- monoclinic HfO2 in P21/c, Mg on Hf's site next to interstitial H, charge 0, spin 1/2, about C1 symmetry, nucleus: O with 3 Hf at 2.08 to 2.15 Å and 1 O at 2.34 Å, 2.34 Å from the atom with the most spin: DD-PBE0 on HSE06 geometries (remark: this charge is never the stable one) ¹⁷O isotropic hyperfine coupling constant -38.6 MHz, oxygen-17 anisotropic hyperfine constant b, defined by A∥ = a + 2b -39.9 MHz, ¹⁷O quadrupole coupling constant -3.48 MHz, site spin magnetisation (Voronoi-cell integration) 0.240 electrons
- alpha-quartz silicon(IV) oxide in P3221, trigonal, complex formed by a C substitutional on O and a C substitutional on O, charge +1, spin 1/2, about C1 symmetry, nucleus: O with 2 Si at 1.59 to 1.62 Å, 3.78 Å from the atom with the most spin: HSE06 (remark: this charge is never the stable one) ¹⁷O isotropic hyperfine coupling constant -14.9 MHz, oxygen-17 anisotropic hyperfine constant b, defined by A∥ = a + 2b -2.00 MHz, ¹⁷O quadrupole coupling constant -5.39 MHz, asymmetry parameter η 0.13, site spin magnetisation (Voronoi-cell integration) 0.012 electrons, site-projected net spin of s character (PAW sphere) 0.002 electrons